DFT results

Calculations on Pd at the Ti position in rutile (TiO2) (charge -2, spin 1, about D2h symmetry, nucleus: Pd with 6 O at 2.10 to 2.16 Å, part of the defect and with the most spin) with HSE (remark: transition-metal guests' couplings missed their lab check; the orbital term is left out, and may be large) yield a ¹⁰⁵Pd axial hyperfine constant b (with A∥ = a + 2b) of 3.53 MHz.
With PBEsol on HSE06 geometries, we obtain for Pd on Mg's site in MgO (space group Fm-3m) (charge 0, spin 1, about Oh symmetry, nucleus: Pd with 6 O at 2.20 Å, part of the defect and with the most spin) (remark: transition-metal guests' couplings missed their lab check; the orbital term is left out, and may be large) a ¹⁰⁵Pd axial hyperfine constant b (with A∥ = a + 2b) of 0.00 MHz.